Computed values

When monoclinic Y2O3 ([100] axis strained by +2.25%, remaining dimensions unchanged) is calculated with PBEsol, the lowest optical phonon at the zone centre (negative if imaginary) is 88.70 cm⁻¹.

We ran r2SCAN+rVV10 on Pt3S2Se4 (P3m1) and found that its lowest optical phonon at the zone centre (negative if imaginary) is 25.97 cm⁻¹.

When SiSe2 (I-42d) is calculated with PET-OMAD-S (machine-learned potential), the lowest optical phonon at the zone centre (negative if imaginary) is 64.25 cm⁻¹.

We ran PBEsol on Hf2ZrGa3Al6 (Fmmm) (ε_biax = +1.6% in the (001) plane, all other strains zero) and found that its lowest optical phonon at the zone centre (negative if imaginary) is 70.66 cm⁻¹.

We ran MACE-MPA-0 (machine-learned potential) on Ba5Sb2OSe (P4/mmm) and found that its lowest optical phonon at the zone centre (negative if imaginary) is -37.98 cm⁻¹.

We ran MACE-MPA-0 (machine-learned potential) on MgHg6Se5Te2 (R3m) and found that its lowest optical phonon at the zone centre (negative if imaginary) is 14.97 cm⁻¹.

When Ga4P2AsSb (P3m1) is calculated with r2SCAN, the lowest optical phonon at the zone centre (negative if imaginary) is 44.44 cm⁻¹.

When TiNbSi2As2 (P4mm) is calculated with HSE06, the lowest optical phonon at the zone centre (negative if imaginary) is 117.2 cm⁻¹.

When TiRh5 (Cmmm) (+1% uniaxial strain parallel to [001]) is calculated with r2SCAN, the lowest optical phonon at the zone centre (negative if imaginary) is 130.4 cm⁻¹.

We ran PBEsol on MnCo2Pd (P4mm) (3 GPa) and found that its lowest optical phonon at the zone centre (negative if imaginary) is 125.9 cm⁻¹.

We ran vdW-DF3-opt1 on SiTe2 (Ibam) (-1.5% biaxial strain in the (001) plane) and found that its lowest optical phonon at the zone centre (negative if imaginary) is 52.89 cm⁻¹.

When WPtAu (I4mm) is calculated with PBEsol, the lowest optical phonon at the zone centre (negative if imaginary) is 87.91 cm⁻¹, the resistivity from phonons at 300 K (in the basal plane) is 16.30 μΩ cm, the resistivity from phonons at 300 K (along c) is 16.03 μΩ cm, the electron-phonon coupling constant λ is 0.462 and the electrons' mean free path at 300 K is 7.758 nm.